{"compound": "Ni2Al3", "space_group": "P-3m1", "system": "W on Ni's site", "method": "PBEsol on r2SCAN geometries", "remark": "not checked against measurements", "defect formation energy of dissolved W, chemical potentials fixed by bulk W and bulk Ni [eV]": 3.81}
{"compound": "polar o-HfO2 with 6.25% of the cations replaced by Lu and 1.56% of the O sites left vacant as compensation", "system": "(111) epitaxial film, +2% biaxial strain, alloy modeled by one Hf30Lu2O63 SQS", "method": "r2SCAN+rVV10", "theoretical density [g/cm^3]": 10.203, "effective IR-active phonon frequency [cm-1]": 280}
{"compound": "alpha-quartz GeO2", "space_group": "P3121", "system": "Al on Ge's site next to a vacancy of O, in its lowest form at each charge", "method": "DFT (r2SCAN)", "remark": "not checked against measurements", "algebraically smallest eigenvalue of P_ij, the elastic dipole tensor, in the +1 charge state with E_F at the valence-band edge (positive if the crystal expands) [eV]": -9.8, "intermediate principal value of the force dipole tensor (elastic dipole, positive for dilation of the crystal) in the +1 charge state, E_F at the valence band top [eV]": 0.5, "largest principal value of the elastic dipole tensor in charge state +1 with the Fermi level at the VBM (positive for lattice expansion) [eV]": 5.2}
{"compound": "gaseous Ti(OMe)4", "system": "name: tetramethoxotitanium", "method": "binary-encounter-Bethe (BEB) theory on G0W0 levels//ωB97X-D3(BJ)", "remark": "not checked against measurements", "k_iz (Maxwellian, T_e = 2 eV) [m³/s]": 4.7e-16, "k_iz (Maxwellian, T_e = 3 eV) [m³/s]": 4e-15, "k_iz (Maxwellian, T_e = 5 eV) [m³/s]": 2.8e-14, "k_iz (Maxwellian, T_e = 10 eV) [m³/s]": 1.5e-13}
{"compound": "aluminum phosphide (AlP)", "space_group": "F-43m", "system": "brittle cleavage parallel to the (100) crystallographic plane, complementary Al- and P-terminated surfaces, initial interplanar distance 1.37 Å at the cleavage plane", "method": "DFT (r2SCAN)", "remark": "may depend on the slab's thickness; on a k-mesh that may miss the band edges", "calculated energy gap E_g after rigid separation to a large distance [eV]": 0.00}
{"compound": "Al3 Ru2", "space_group": "I4/mmm", "system": "Zn diffusion via vacancies, Al sublattice, paired with V_Al, rich limits at the elemental references or the onset of spontaneous vacancy formation, other compounds not considered", "method": "optB86b-vdW on r2SCAN geometries", "remark": "the same calculation in r2SCAN missed its lab check; an upper bound; diffusion in real samples may be far faster", "activation energy for diffusion including vacancy formation in the ruthenium-rich limit [eV]": 2.66, "activation energy for diffusion including vacancy formation in the aluminum-rich limit [eV]": 3.78}
{"compound": "surface reaction Si2H6(ads) + Cl(ads) → SiH3SiH2(ads) + HCl(ads) on Si/Ti-terminated Ti5Si3(0001)", "method": "harmonic transition-state theory on optB88-vdW//rev-vdW-DF2", "remark": "the same calculation in rev-vdW-DF2 missed its lab check on barriers; the program warned about an electronic state; a much lower path may exist", "log10(k_f/s⁻¹) at 200 °C, per site at unit coverages": -20.6, "log10(k_f/s⁻¹) at 300 °C, per site at unit coverages": -14.6, "log10(k_f/s⁻¹) at 400 °C, per site at unit coverages": -10.4, "log10 k_b (s⁻¹ per site, unit coverages) at 300 °C": 5.0}
{"compound": "hydroxylated monoclinic HfO2 (-111) facet with 2.3 terminal OH and 2.3 μ-OH groups per nm²", "system": "N atom (in C16H41HfN4; bonded to 2 C and Hf; one of 3 alike) of reacted Hf(NEt2)4 (turned into C16H41HfN4 (with H from the slab, on O)), adsorbate coverage of 0.57 per nm²", "method": "HSE06 ΔSCF on r2SCAN+rVV10 geometries", "remark": "its lab check passed, but had no case like this; other products may be lower", "BE(N 1s) relative to E_vac of the surface prior to adsorption (single-line experimental calibration) [eV]": 402.01}
{"compound": "IGZO (InGaZnO4)", "space_group": "P2/m", "system": "Li substitutional on Zn paired with a Mg substitutional on Zn, S = 1/2 center in charge state 0, symmetry close to C1, host with ordered rows of Ga and Zn", "method": "PBEsol on HSE06 geometries", "N↑ − N↓ summed over all Ga atoms [electrons]": -0.01, "N↑ − N↓ summed over all In atoms [electrons]": 0.00, "N↑ − N↓ summed over all Li atoms [electrons]": 0.00, "N↑ − N↓ summed over all Mg atoms [electrons]": 0.00, "N↑ − N↓ summed over all O atoms [electrons]": 0.97, "N↑ − N↓ summed over all Zn atoms [electrons]": 0.04}
{"compound": "hafnium silicate (HfSiO4)", "space_group": "I41/amd", "system": "Sb substitutional on Hf, charge 0, spin 1/2, about D2d symmetry, nucleus: Sb with 8 O at 2.15 to 2.32 Å, part of the defect and with the most spin", "method": "hybrid DFT (HSE06)", "remark": "this charge is never the stable one; the isotropic part lacks core polarization", "¹²¹Sb HFC tensor principal value closest to zero [MHz]": 21327, "¹²¹Sb principal hyperfine coupling constant of intermediate magnitude [MHz]": 21327, "¹²¹Sb HFC tensor principal component (largest in magnitude) [MHz]": 21346}
{"compound": "In-doped rutile TiO2 with 2 In replacing Ti and 2 interstitial H per 8 formula units", "system": "most stable configuration found, fully relaxed, Pm symmetry, ideal rutile axes, a ≤ b", "method": "r2SCAN+rVV10", "remark": "not checked against measurements; another form of the cell is lower in this method", "length of lattice vector a [Å]": 4.564, "length of lattice vector b [Å]": 4.818, "c [Å]": 3.055, "V/Z [Å3]": 33.55, "largest absolute difference between a cell angle and 90° [deg]": 2.8}
{"compound": "gaseous InMe3(thf)", "system": "name: trimethyl(tetrahydrofuran)indium", "method": "binary-encounter-Bethe (BEB) theory on G0W0 levels//ωB97X-D3(BJ)", "remark": "not checked against measurements", "electron-impact TICS at 10 eV [Å²]": 0.491, "electron-impact TICS at 12 eV [Å²]": 1.33, "electron-impact TICS at 15 eV [Å²]": 4.16, "electron-impact TICS at 20 eV [Å²]": 10.0, "electron-impact TICS at 30 eV [Å²]": 18.7, "electron-impact TICS at 50 eV [Å²]": 25.9}
{"compound": "a-InZnO (In:Zn = 1:3)", "system": "O atom (of those within 4 Å) whose 1s level changes most at an O vacancy holding one H (charge +1)", "method": "HSE06 ΔSCF on r2SCAN geometries", "remark": "not checked against measurements; a learned potential made the glass; some sites aren't minima in HSE06; some sites include a lasting rearrangement of the glass", "1σ of the O 1s CLS (N = 21 sites) [eV]": 0.33}
{"compound": "the reaction CH3CCHC* → CH2CCHC* + H* on Al/Cu-terminated θ-CuAl2(101)", "method": "RPBE//rev-vdW-DF2", "reaction barrier measured from the adsorbed reactant [eV]": 1.63}
{"compound": "freestanding (110)-oriented rutile TiO2 (P42/mnm) film 6 cation layers thick", "system": "dopants in the surface cation layer: 1 La for Ti and 1 interstitial H in a bare 2×1 cell of 38 Å²", "method": "one-shot HSE06 on r2SCAN+rVV10 orbitals and geometries", "remark": "the same calculation in r2SCAN+rVV10 missed its lab check", "E_seg(La) relative to mid-slab sites (negative if the segregated site is preferred) [eV per La]": -1.515}
{"compound": "first transition state in the aqueous cleavage of the Si-N bond of Si(OPO(OH)2)(OH)2-NHSiH3 (a cluster model of nitride in phosphoric acid) by H2F3⁻", "system": "3 further explicit waters, etchant at 1 mol/L, associative path; at this point: Si-F forms and H transfer", "method": "ωB97M-V/SMD//B3LYP-D4", "WBI(Si–N_leaving)": 0.52, "charge of the central Si in Knizia's intrinsic atomic orbital scheme [e]": 1.89, "q_IAO(leaving N) [e]": -0.96, "forming-bond Si–F Wiberg index": 0.17}
{"compound": "the reaction Al(N(CH3)2)3Cl* → Al(N(CH3)2)2Cl* + N(CH3)2* on Al/Cu-terminated η2-CuAl(001) (axes b < c < a)", "method": "RPBE//rev-vdW-DF2", "remark": "DFT didn't follow the whole path", "reaction barrier measured from the adsorbed reactant [eV]": 0.73}
{"compound": "reaction Mo((CH3)3CN)2(N(CH3)2)2* → Mo((CH3)3CN)2(CH3NCH2)(N(CH3)2)* + H* on Mo(321) precovered with 1.8 (CH3)3CN per nm²", "system": "supercell area of 1.67 nm²", "method": "harmonic transition-state theory on rev-vdW-DF2", "remark": "this method missed its lab check on clean surfaces' barriers; it may split as it lands; may be too fast, as any rise to the separated fragments isn't counted", "log10 of the rate constant of the forward reaction in s⁻¹ at 200 °C": 8.2, "log10 of the rate constant of the forward reaction in s⁻¹ at 300 °C": 8.9, "log10 of the rate constant of the forward reaction in s⁻¹ at 400 °C": 9.4}
{"compound": "4H-SiC", "space_group": "P63mc", "system": "Sc on Si's site next to interstitial F, 4H polytype, charge -1, spin 1/2, on the quasi-cubic site of Si, about C1 symmetry, nucleus: Si with 4 C at 1.81 to 1.88 Å, 1.81 Å from the atom with the most spin", "method": "DD-PBE0 on HSE06 geometries", "remark": "this charge is never the stable one", "site spin magnetisation (Voronoi-cell integration) [electrons]": 0.009}
{"compound": "Ta-for-Si substitution at the (211) twin boundary in C11b MoSi2", "system": "replacing Si at the most compressed boundary site, coverage of one solute atom per 0.85 nm²", "method": "DFT (r2SCAN)", "remark": "not checked against measurements", "segregation energy E_seg (zero: solute substituting in bulk MoSi2, negative: bound) [eV]": -0.64}
{"compound": "scandium trialuminide (Al3Sc)", "space_group": "Pm-3m", "system": "randomly distributed Pd_Al substitutional defects, 2.9 defects per 100 lattice sites, i.e. 4% of the Al sublattice, static lattice, directionally averaged", "method": "PBEsol + Kubo-Greenwood", "residual electrical resistivity [μΩ cm]": 29.9, "residual resistivity per unit defect concentration [μΩ cm per % of sites]": 10}
{"compound": "unsupported (111) thin film of fluorite-structured CeO2 (Fm-3m) with 5 cation layers", "system": "5 HF adsorbed on each surface per 51 Å² cell", "method": "r2SCAN+rVV10", "remark": "not checked against measurements", "effective CN in cation plane 1, numbered from the surface inward and averaged over both faces": 7.7, "effective CN in cation plane 2, numbered from the surface inward and averaged over both faces": 8.0, "effective CN in cation plane 3, numbered from the surface inward and averaged over both faces": 8.0}
{"compound": "Mn monomer at a close-packed step on Al(100)", "method": "RPBE", "remark": "the adatom is metastable, as it's lower once it enters or rearranges the surface", "relative energy of the lower-edge step site (terrace = 0) [eV]": -0.252}
{"compound": "zinc telluride (ZnTe)", "system": "zinc divacancy, lowest-energy configuration for each charge state", "method": "hybrid DFT (HSE06)", "remark": "the pair may not be bound; not checked against measurements", "E_f(strained) − E_f(unstrained) for q = -3 at E_F = E_VBM, hydrostatic ΔV/V_0 = -1.5% [meV]": -142, "E_f(strained) − E_f(unstrained) for q = -3 at E_F = E_VBM, hydrostatic ΔV/V_0 = +1.5% [meV]": 113, "ΔE_f at -2% biaxial strain in the (001) plane, lowest-energy defect orientation, q = -3, E_F = E_VBM [meV]": -426, "ΔE_f at +2% biaxial strain in the (001) plane, lowest-energy defect orientation, q = -3, E_F = E_VBM [meV]": -199, "formation enthalpy change of the defect in charge state -3 with uniaxial loading along [110] to -1% strain, preferred orientation, Fermi energy at the valence-band edge [meV]": -220, "formation enthalpy change of the defect in charge state -3 with uniaxial loading along [110] to +1% strain, preferred orientation, Fermi energy at the valence-band edge [meV]": -52}
{"compound": "nickel monoaluminide (NiAl)", "space_group": "Pm-3m", "system": "Y diffusion via vacancies, replacing aluminum, with an aluminum-site vacancy as its partner", "method": "DFT (r2SCAN)", "remark": "not checked against measurements; in the lowest pair an atom of Ni has filled the Al vacancy and left its own site empty", "solute–vacancy binding energy (positive = attractive) [eV]": 0.93}
{"compound": "gaseous Ni(O)H", "system": "name: hydridooxonickel", "method": "binary-encounter-Bethe (BEB) theory on G0W0 levels//ωB97X-D3(BJ)", "remark": "not checked against measurements; a ground state's spin is unsure", "maximum total electron ionization cross section σ_max [Å²]": 5.42, "electron ionization (EI) cross-section peak energy [eV]": 108}
{"compound": "P42/nmc tetragonal Hf0.5Zr0.5O2:(Sc,F), Sc on 3.12% of cation sites, F on 1.56% of anion sites", "system": "fully relaxed, single Zr16Hf15ScO63F SQS", "method": "r2SCAN+rVV10", "remark": "not checked against measurements", "Hill bulk modulus, B_H [GPa]": 197, "G_VRH [GPa]": 70}
{"compound": "Ga7AlAs8", "space_group": "F-43m", "system": "Sb on Ga's site, an ordered alloy, on the 4a site with 4 As neighbours at a mean 2.46 Å", "method": "G0W0@r2SCAN + r2SCAN relaxation energies", "remark": "spin-orbit coupling matters here, and is left out; not converged with the cell's size; not checked against measurements", "(+2/+1) level relative to the valence band maximum [eV]": 0.83, "(+1/0) level relative to the valence band maximum [eV]": 1.21}
{"compound": "am-Al2O3 with a surface OH concentration of 7.2 per nm²", "system": "surface Al atom (bonded to 4 O, and to N of the adsorbate; 1.7 Å below the adsorbate-free surface's top heavy atom) beside intact adsorbed SiH2(NEt2)2, adsorbate coverage of 0.45 per nm²", "method": "r2SCAN ΔSCF on r2SCAN+rVV10 geometries", "remark": "its lab check passed, but had no case like this; one small patch, and a learned potential made the glass; the surface is metastable, as it has a lower form", "Al 2p3/2 relative binding energy (substrate line set to zero) [eV]": 0.58, "ΔBE_initial(Al 2p3/2) vs. substrate peak [eV]": 0.61, "Al 2p3/2 final-state shift vs. the substrate line [eV]": -0.03}
{"compound": "gas-phase dissociation SbH2(OSiMe3)⁻ → SbH2 + OSiMe3⁻", "method": "ωB97M-V//ωB97X-D3(BJ)", "remark": "not checked against measurements", "ΔE of dissociation at 0 K [eV]": 0.79}
{"compound": "a-InZnO (In:Zn = 1:5)", "system": "O atom (bonded to 1 In and 3 Zn; 2.67 Å from the defect) at an O vacancy holding one H (charge -1; as H on metal; the missing O was bonded to 1 In and 3 Zn; nearest metals Zn at 1.7 Å, Zn at 1.9 Å, In at 2.1 Å, Zn at 2.6 Å and Zn at 2.9 Å)", "method": "HSE06 on r2SCAN geometries", "remark": "such values missed their lab check; a learned potential made the glass; it may ionize in a larger cell; metals trap two of the electrons, and in HSE06 such forms are almost never as stable as charge +1", "¹⁷O NMR quadrupolar coupling parameter C_Q [MHz]": -3.20}
{"compound": "gaseous SiEt4", "system": "name: tetraethylsilane", "method": "binary-encounter-Bethe (BEB) theory on G0W0 levels//ωB97X-D3(BJ)", "remark": "this method missed its lab check", "maximum total electron ionization cross section σ_max [Å²]": 28.3}